Computed values

## SrHOBr (P6_3mc)
SevenNet-0 (machine-learned potential) results
lowest optical phonon at the zone centre (negative if imaginary): 33.87 cm⁻¹